r²SCAN run on GaMnCu2 (Fm-3m, No. 225), parallel spin alignment (remark: doubtful) finished: volume = 13 Å³ per atom
BEEF-vdW run on TiCo (Pm-3m) finished: N(E) within ~0.2 eV of EF = 0.939 states/eV per atom, mean Fermi velocity ⟨vF⟩ = 3.369 10⁵ m/s, spin polarization ratio near the Fermi energy = 47.19 %, largest atomic spin magnetic moment = 0.984 Bohr magnetons, magnetocrystalline anisotropy K per atom (K > 0 for an easy axis) = 0.000 meV/atom, volumetric magnetocrystalline anisotropy Kmc (positive for easy axis, negative for easy plane) = 0.000 MJ/m³
MS1 run on IrLaSbO6 (P-31m, No. 162) finished: net magnetization = 0.1 μB/atom
GGA-PBEsol run on CuBa2O2F (R-3m, No. 166) finished: minimum optical phonon frequency ω_min at the Γ point (imaginary modes negative) = 45.28 1/cm, mean electronic dielectric constant ε∞ = 3.748, directionally averaged long-wavelength refractive index = 1.936, ne − no = -0.137
HSE run on Ag2Zn3Ga3 (R32) finished: volume = 17 Å³ per atom
GGA-PBEsol run on ordered Mg0.8Hg0.2S0.4Te0.6 (Cm, No. 8), lattice fixed to that of Cd4HgS2Te3 finished: reciprocal of the direction-averaged inverse hole effective mass = 0.600 m_e
PBEsol+DMFT run on Ti3N2O (C2/m, No. 12) finished: max. long-lived d moment (PM state) = 0.119 Bohr magnetons, maximum instantaneous local moment of a d shell = 1.465 Bohr magnetons, effective mass enhancement = 1.233
AM05 run on Sn2Si4C3Ge3 (Pmm2, No. 25), under biaxial strain of +1% in the (010) plane finished: N(E) within ~0.4 eV of EF = 0.046 states/eV per atom